Calculated properties

| Compound | Symmetry | Case | Functional | Remark | Result | experiment |
|---|---|---|---|---|---|---|
| MgLaPd2Zn(100) slab | No. 119 | thickness t = 8.0 Å | SOGGA | doubtful: it includes the strain energy of another functional's geometry | surface energy 1.22 J/m2 | - |
| TiPd2Au4 | No. 12 | point defect Sc(Ti), site fraction 1/4 | DFT-HSE06 | - | density of states within about 0.4 eV of the Fermi level 0.378 states/eV per atom | - |
| CaY4Rh5(110) slab | No. 123 | thickness t = 9.6 Å | DFT-PBEsol | - | work function 3.57 eV | - |
| InAl2BP4 | No. 8 | neutral point defect V(P) (site 3 of 4), supercell size: 32 atoms | r2SCAN+rVV10 | - | largest spin moment on one atom 0.182 μB | - |
| Cu8In | I4/mmm | - | DFT-PBEsol | - | elastic constant C33 185.4 GPa; elastic constant C44 76.70 GPa; Poisson's ratio (Hill average) 0.355; longitudinal speed of sound in a polycrystal 4.790 km/s; transverse speed of sound in a polycrystal 2.271 km/s; elastic Debye temperature 329.1 K | - |
| LaAgCuGe2(100) slab | No. 119 | thickness t = 8.5 Å | DFT-PBEsol | - | density of states within about 0.2 eV of the Fermi level 0.548 states/eV per atom | - |
| Ag2Al3 | R-3m | (10-11) surface, 5.1 Å film | DFT-r2SCAN | - | work function 4.30 eV | - |
| ScAsO3 | No. 160 | - | SOGGA11 | - | elastic constant C33 70.21 GPa; elastic constant C44 6.27 GPa; Poisson's ratio (Hill average) 0.373; longitudinal speed of sound in a polycrystal 5.036 km/s; transverse speed of sound in a polycrystal 2.268 km/s; elastic Debye temperature 302.6 K | - |
| LiRuO3 | No. 12 | - | DFT-HSE06 | - | density of states within about 0.4 eV of the Fermi level 0.261 states/eV per atom | - |
| nickel(II) selenide (NiSe) | - | (0001) slab, approximately 8 Å thick, with Te on the outermost Se sites | DFT-HSE06 | doubtful: this k-mesh is coarse for a metal | work function 4.36 eV | - |
| Mg3ZnO4 | Imm2 | (100) surface, 5.2 Å film | rigid-ion Morse (force field) | - | surface energy 1.16 J/m2 | - |
| CuAsO4 | No. 15 | point defect N(O) (site 2 of 2), dopant: N, 12.5% | DFT-PBEsol | - | net spin moment of the cell 1 μB; largest spin moment on one atom 0.626 μB | - |
| Ca2Co3O5 | No. 65 | - | DFT-PBEsol | - | density of states within about 0.4 eV of the Fermi level 0.783 states/eV per atom; spin polarisation near the Fermi level -68.33 %; largest spin moment on one atom 1.501 μB | - |
| 3R-niobium(IV) selenide | No. 160 | - | r2SCAN+D3(BJ) | - | lattice constant a 3.457 Å; lattice constant c 19.15 Å | a = 3.45, c = 18.88 Å (3R, phase reported at Nb excess x about 0.11) |
| MgTi | P4/nmm | (101) surface, 8.2 Å film | DFT-PBEsol | - | calculated band gap 0.00 eV | - |
| TiSnS3Se | - | neutral point defect V(S) (site 2 of 3) in a sheet, 36-atom supercell, elemental reference states | PET-OMat-S (machine-learned potential) | - | formation energy 0.20 eV | - |